Simulation summary

According to PET-OMAD-S (machine-learned potential), VW8Mo4 (R-3m) has a volume per atom of 15.4 A^3/atom.
According to mBEEF, the neutral Al_{Mn} defect in Mn2AgAl3 (P4/mmm) (simulation box of 24 atoms) has an electronic DOS in a window of about ±0.4 eV centered on the Fermi energy of 0.395 states/eV per atom, a spin polarization near the Fermi level of -12.86 %, a total spin magnetic moment of the cell of 19.97 μ_B and a largest local spin magnetic moment μ_spin of 3.089 μ_B.